Simulation summary

[r2SCAN] BIr16O48Y7 [P31m]: enthalpy of formation = -1.58 eV/atom
[r2SCAN+U] HfO7V2 [Pmmn]: enthalpy of formation = -2.75 eV/atom
[r2SCANh] Ba6CuO24Sn8Sr [Amm2]: enthalpy of formation = -2.30 eV/atom
[BEEF-vdW] bixbyite-type Al2O3: enthalpy of formation = -2.99 eV/atom [expt.: Al2O3 (α, R-3c): formation enthalpy = -1675.7 kJ/mol]
[r2SCAN] C2ScZr [R-3m]: enthalpy of formation = -0.66 eV/atom
[HSE06] L21 GeNi2Zn: enthalpy of formation = -0.28 eV/atom
[r2SCAN] AlCu2Ni [F-43m]: enthalpy of formation = -0.27 eV/atom
[r2SCAN] HfZn [R-3m]: enthalpy of formation = -0.23 eV/atom
[r2SCAN] B11Ti6Tl [R3m]: enthalpy of formation = -1.00 eV/atom
[r2SCAN] BRh [P-6m2]: enthalpy of formation = -0.28 eV/atom
[r2SCAN] As2O7Ti [C2/c]: enthalpy of formation = -1.89 eV/atom
[r2SCAN] O17Ru5Sr3 [P-1]: enthalpy of formation = -1.61 eV/atom
[r2SCAN] LiZnGa3As4 [P-42m]: enthalpy of formation = -0.46 eV/atom
[r2SCAN+rVV10] O5Sc2V [Cmc21]: enthalpy of formation = -3.40 eV/atom
[r2SCAN] CaMgS2 [R-3m]: enthalpy of formation = -2.04 eV/atom
[r2SCAN+rVV10] Bi2O4Zn [P42/mbc]: enthalpy of formation = -1.38 eV/atom